Calculated properties

crystal, symmetry, system, theory, electron affinity [eV]
calcium squarate, I4₁/amd, "(110) face, 9.7 Å thin film", rVV10, 3.54
Ga₂InP₂Sb, Imm2, "(010) face, 8.2 Å thin film", HLE16, 4.76